Computed values

Calculations on MgAg2In (Fm-3m) with r²SCAN yield a density of 7.87 g/cm³, an energy above competing phases of -11 meV/atom, a cohesive energy of 2.62 eV/atom and a states at Fermi level of 0.20 per eV per atom.
Calculations on Hg3Te2S (C2) with HSE06 yield a theoretical least direct gap of 1.29 eV.
With the learned potential PET-OMATPES, at its own relaxed structure and not DFT's, we obtain for Co₃Pt₂O₁₀H₄ (P1̄, No. 2) a volume in a learned potential, at its own relaxed structure of 9.24 Å³ per atom, a formation energy in a learned potential, at its own relaxed structures of -0.972 eV per atom and an energy above rivals in a learned potential, at its own relaxed structures of 54 meV per atom.
With r²SCAN+rVV10, we obtain for titanium tantalum sulfide (TiTaS₄) (C2/m, No. 12) a volume of 19.4 Å³/atom.
Calculations on rubidium nickel hydride (Rb₂NiH₆) (Fm3̄m, No. 225) with HSE06 yield a theoretical least direct gap of 4.61 eV.
Calculations on CrOF (Pnma, No. 62) with r²SCAN+U yield a largest atomic moment of 2.31 μB, a magnetisation of 0.00 T and a lead of parallel spins over the best other order of -11 meV per magnetic atom.
Calculations on Ni2Os(CN)6 (P-31m) with r²SCAN yield a theoretical band gap of 2.06 eV.
With r²SCAN, we obtain for barium hafnium zirconium oxide (Ba₂HfZrO₆) (Fm3̄m, No. 225) a volume of 14.7 Å³/atom.
Calculations on RbMnBi (P4/nmm) with r²SCAN+rVV10 yield a theoretical least direct gap of 0.84 eV.
With GGA-PBE, we obtain for CePd3Ga2 (P6/mmm) an energy of formation of -0.72 eV/atom.
With a learned potential (on structures that it relaxed and DFT didn't), we obtain for lithium metagermanate (Li₂GeO₃) (Cmc2₁, No. 36) (ion: Li, by: vacancy, directions: 1) a migration barrier for Li by vacancies, by a learned potential of 0.30 eV.
Calculations on PbAu2S2 (C2/c) with optB86b-vdW yield a volume of 24.3 Å³/atom.